DFT results

HSE06 ΔSCF on r2SCAN+rVV10 geometries gives an N atom (in F4H3N2W; bonded to H, N and W; donating an H bond to O) of the adsorbed product of the step O-WF5* + N2H4 → O-WF4(NHNH2)* + HF (earlier: WF6 binds at O-H and loses F as HF) on OH-terminated α-cristobalite SiO₂(101) bearing 4.9 single Si–OH groups per square nanometer (coverage 0.61 × 10¹⁴ cm⁻²) (remark: its lab check passed, but had no case like this; the product may have lower forms) a binding energy E_b of the nitrogen 1s level with respect to the vacuum level of the surface without adsorbates (calibrated to one measured line) of 405.76 eV.
PBEsol ΔSCF on r2SCAN+rVV10 geometries gives an N atom (bonded to 2 C and Ta; one of 2 alike) of intact adsorbed Ta(NMe2)5 on adsorbate-free W(110) (coverage 0.88 × 10¹⁴ cm⁻²) (remark: its lab check passed, but had no case like this; partly dissociated, with a bond stretched by over 18%; at best metastable, as a reacted form is lower; the hole is probably overscreened in this small cell; a charge-transfer final state, so the main line may lie higher) a BE(N 1s) relative to the Fermi edge with single-line experimental calibration of 398.20 eV.
HSE06 ΔSCF on r2SCAN+rVV10 geometries gives a surface N atom (bonded to 2 H and Hf, and to F of the adsorbate; 1.1 Å above the adsorbate-free surface's top heavy atom) beside reacted F2 (split into F (on N) and F (on Hf)) on amino-functionalized (001) facet of monoclinic-phase HfO₂, carrying 3.8 NH₂ bridges and 3.8 OH bridges per nm² (coverage 0.95 × 10¹⁴ cm⁻²) (remark: its lab check passed, but had no case like this; the surface is metastable, as it has a lower form; other products may be lower; less sure, as electrons probably drifted into a level that the hole pulls down) a binding energy E_b of the nitrogen 1s level with respect to the vacuum level of the surface without adsorbates (calibrated to one measured line) of 407.21 eV.
r2SCAN ΔSCF on r2SCAN+rVV10 geometries gives a surface N atom (bonded to 2 Si, and to C and Co of the adsorbate; 0.3 Å below the adsorbate-free surface's top heavy atom) beside intact adsorbed dicobalt hexacarbonyl tert-butylacetylene on bare β-Si3N4(0001) (coverage 0.67 per nm²) (remark: its lab check passed, but had no case like this; the surface is metastable, as it has a lower form; partly dissociated, with a bond stretched by over 18%; at best metastable, as a reacted form is lower; a bond of the surface opens) a binding energy E_b of the nitrogen 1s level with respect to the vacuum level of the surface without adsorbates (calibrated to one measured line) of 404.07 eV, a N 1s core-level shift with respect to the substrate line of 1.44 eV, an initial-state contribution to the N 1s core-level shift relative to the substrate peak of 1.75 eV and a final-state (screening) contribution to the N 1s binding energy shift from the substrate line of -0.31 eV.
PBEsol ΔSCF on r2SCAN+rVV10 geometries predicts that an N atom (bonded to 2 H and C, and to Al of the surface; donating an H bond to O) of intact adsorbed (3-aminopropyl)triethoxysilane on amorphous Al2O3 with 7.2 OH per nm² (coverage 0.45 per nm²) (remark: its lab check passed, but had no case like this; one small patch, and a learned potential made the glass; the surface is metastable, as it has a lower form) has a binding energy E_b of the nitrogen 1s level with respect to the vacuum level of the surface without adsorbates (calibrated to one measured line) of 405.19 eV.
PBEsol ΔSCF on r2SCAN+rVV10 geometries predicts that an N atom (in C8H24N4Ta; bonded to 2 C and Ta; one of 4 alike) of the adsorbed product of the step Ta(NMe2)5 → Ta(NMe2)4* + NMe2* on adsorbate-free Cu(111) (coverage 1.14 × 10¹⁴ cm⁻²) (remark: its lab check passed, but had no case like this; the product may have lower forms; the hole is probably overscreened in this small cell) has a BE(N 1s) relative to the Fermi edge with single-line experimental calibration of 399.09 eV.